Computed values

Q: What does DFT (r2SCAN) give for the (11-20) surface of YInSe2 [R3m] (6.1 Å film)?
A: The electron affinity is 2.87 eV.

Task: estimate the DFT (r2SCAN) result for a neutral Ge-on-Sc antisite in La2Sc2Ge2N [I4/mmm] (35-atom cell, from the pure elements).
Answer: formation energy 3.35 eV

Task: estimate the DFT (PBEsol) result for Gd7RuI12 [R-3].
Answer: bulk modulus 12 GPa

Q: What does HSE06+D3 give for Zr2Se3Te [Cm]?
A: The volume is 27.4 Å³ per atom.

Q: What does hybrid DFT (HSE06) give for Ba substituting for Rb in RbBeCl3 [C2/m] (1 in 6)?
A: The calculated widest gap near the Fermi level is 6.215 eV, the calculated gap between filled and empty levels is 0.078 eV, the net spin moment of the cell is 1 μB and the largest spin moment on one atom is 0.297 μB.

Task: estimate the hybrid DFT (HSE06) result for a (10-10) slab of Hf2Ni4ZnIn (roughly 7 Å in thickness, outermost Ni sites occupied by Pt).
Answer: calculated band gap 0.00 eV

Task: estimate the optPBE-vdW result for the (001) facet of In2Te [C2/m] (6.2 Å thick film) (remark: doubtful: it includes the strain energy of another functional's geometry).
Answer: surface energy 0.21 J/m²

Task: estimate the DFT (LDA) result for the (100) facet of ZnTe [P4_2/mnm] (14.8 Å thick film).
Answer: calculated band gap 1.40 eV
When bulk ZnTe (F-43m) is measured, the band gap is 2.3 eV (300 K).